RPBE//rev-vdW-DF2 run on the reaction CH3CH2OH* → CH3CH2O* + H* on Rh(111) precovered with 1.9 (EtCp) per nm², 1.57 nm² cell (remark: the reactant is unbound in this method, so this means little) finished: activation barrier from the adsorbed reactant = 0.96 eV
optB88-vdW//rev-vdW-DF2 run on CH3OH* → CH2OH* + H* on Ru(10-15) with 2.2 trimethylenemethane units per nm² preadsorbed, 1.35 nm² cell, tmm: trimethylenemethane (remark: the same calculation in rev-vdW-DF2 missed its lab check on clean surfaces' barriers; the layer rearranges into a lower form than its reference; the layer has a lower arrangement that the search missed; the barrier may be far too high, as the path may not begin at the reactant's lowest pose; counts from the reactant's rearranged layer; the top may be too high, as its layer is in a higher form than the reactant's; the search may have missed a lower arrangement of the layer) finished: activation barrier from the adsorbed reactant = 0.71 eV, reverse activation barrier from the separately adsorbed products = 0.87 eV